Simulation summary

Si(100)-(2×1), with one H on each dimer atom, reaction Si-H* + SiH2I2 → Si-SiH2I* + HI (ligand exchange on a hydrogen-ended surface), 1.18 nm² cell / rev-vdW-DF2//r²SCAN+rVV10 (remark: not checked against measurements) / activation barrier (from the adsorbed state) 1.46 eV / transition-state energy (relative to the separated reactants) 1.08 eV / reverse barrier (from the adsorbed products) 0.94 eV / overall barrier (largest rise from any state to a later one, desorption included) 1.46 eV
H-covered (0001) surface of AlN, reaction GaCl3(g) + H* → GaCl2* + HCl(g) (exchange with a surface group; the molecule's Cl atom bonds to the surface group's H atom, and the rest of the molecule stays on the surface) at a surface Al atom, H on 3 of every 4 surface atoms, 1.00 nm² slab cell / r²SCAN+rVV10 (remark: not checked against measurements) / activation barrier (from the adsorbed state) 1.63 eV / transition-state energy (relative to the separated reactants) -0.54 eV
non-crystalline Al$_{2}$O$_{3}$ with 7.2 surface OH groups per square nanometer, reaction O-H* + PCl3 → O-PCl2* + HCl, A = 1.11 nm² per cell / optB88-vdW//r²SCAN+rVV10 (remark: r2SCAN+rVV10 missed its lab check on barriers; a lower path may exist; includes a surface proton's move; one patch of a glass that a learned potential made; other bonds change too; the slab has a lower form) / activation barrier (from the adsorbed state) 0.80 eV
monoclinic ZrO$_{2}$($\bar{1}$11) with a bridging hydroxyl coverage of 4.5 OH/nm², reaction O-Zr(C5H5)(NMe2)2* + O3 → O-Zr(NMe2)2(C5H5O3)* (oxidant's insertion; following O-H* + ZrCp(NMe2)3 → O-Zr(C5H5)(NMe2)2* + HNMe2; the grafted Zr is bonded to two O of the surface), A = 1.33 nm² per surface cell / r²SCAN+rVV10 (remark: not checked against measurements; a higher saddle may lie on the way; an electron probably moves on adsorption; one determinant describes ozone poorly; the surface has already gained unpaired spins) / activation barrier (from the adsorbed state) 1.50 eV
otherwise H-covered Si(001)-2×1, with its top two layers of Ge, reaction Cl* + H* → HCl(g) (recombinative desorption) at neighbouring atoms of two dimers in one row (Ge-Cl and Ge-H), A = 2.36 nm² per surface cell / RPBE//r²SCAN+rVV10 (remark: r2SCAN+rVV10 missed its lab check on barriers; the saddle may be that of another motion) / activation barrier 1.70 eV / reverse barrier (from the adsorbed products) 0.01 eV / overall barrier (largest rise from any state to a later one, desorption included) 1.70 eV
low-cristobalite SiO$_{2}$(101) with 4.9 single silanol groups per square nanometre, reaction O-H* + SiH3(NSi2H6) → O-SiH3* + disilazane (first ligand exchange), A = 1.63 nm² per surface cell / RPBE//r²SCAN+rVV10 (remark: r2SCAN+rVV10 missed its lab check on barriers) / activation barrier (from the adsorbed state) 0.98 eV / transition-state energy (relative to the separated reactants) 1.17 eV / reverse barrier (from the adsorbed products) 1.32 eV / overall barrier (largest rise from any state to a later one, desorption included) 1.17 eV
amorphous Si$_{3}$N$_{4}$ with 4.3×10¹⁴ cm⁻² NH$_{2}$ and 4.3×10¹⁴ cm⁻² NH, reaction N-H* + PH3 → N-PH2* + H2, A = 1.16 nm² per cell / optB88-vdW//r²SCAN+rVV10 (remark: r2SCAN+rVV10 missed its lab check on barriers; its edge-sharing tetrahedra may be unusually reactive; one patch of a glass that a learned potential made; the slab has a lower form) / activation barrier (from the adsorbed state) 2.33 eV / transition-state energy (relative to the separated reactants) 1.93 eV
fluorinated monoclinic HfO$_{2}$($\bar{1}$11) surface at a F coverage of 18.3 nm⁻², ligand transfer F* + SiCl4 → Cl* + SiFCl3, which hands Cl to a top Hf atom (originally bonded to 5 F and 3 O; already with 2 Cl in place of as many F; already 2.8 Å from its original site), surface area of 1.31 nm² per cell / rev-vdW-DF2//r²SCAN+rVV10 (remark: r2SCAN+rVV10 missed its lab check on barriers; a higher saddle may lie on the way; the barrier may be largely the molecule's release from another site; the starting surface has a lower form; the surface is metastable, as it has a lower form) / activation barrier (from the adsorbed state) 1.00 eV / transition-state energy (relative to the separated reactants) 0.63 eV / reverse barrier (from the adsorbed products) 1.39 eV / overall barrier (largest rise from any state to a later one, desorption included) 1.00 eV
clean W(110), reaction [CH3O3S]* + Hf(NMe2)4 → NMe2* + [CH3O3S]Hf(NMe2)3* (Hf(NMe2)4 = tetrakis(dimethylamido)hafnium) at a full inhibitor layer of methanesulfonic acid (bound by MeSO3H → CH3SO3* + ½ H2; 6.1 per nm²), less one molecule per cell,, A = 1.48 nm² per cell / r²SCAN+rVV10 (remark: not checked against measurements; a lower path may exist; an unconfirmed saddle; its electronic state is in doubt) / activation barrier (from the adsorbed state) 2.08 eV
bare TiN(100) surface, reaction [C2H3O2]* + MoF6 → F* + [C2H3O2]MoF5* at a full inhibitor layer of acetic acid (bound by AcOH → C2H3O2* + ½ H2; 5.6 per nm²), A = 1.78 nm² per cell / optB88-vdW//r²SCAN+rVV10 (remark: not checked against measurements; from a constrained structure, not a true saddle; its electronic state is in doubt; the adsorbed precursor is ionized, so this holds only at about one per cell) / activation barrier (from the adsorbed state) 0.83 eV
fully H-covered 4H-SiC(0001) with one adatom on each top Si site, reaction Si-H* + SiMe3(NMe2) → Si-NMe2* + SiHMe3 (SiMe3(NMe2) = (dimethylamino)trimethylsilane), A = 0.98 nm² per cell / rev-vdW-DF2//r²SCAN+rVV10 (remark: r2SCAN+rVV10 missed its lab check on barriers; on the hexagonally stacked one of this polytype's two terraces) / activation barrier (from the adsorbed state) 3.32 eV / transition-state energy (relative to the separated reactants) 2.90 eV